crystal; system; theory; remark; electron affinity (EA) [eV]
VSeTe; isolated sheet; PBE; doubtful; 5.23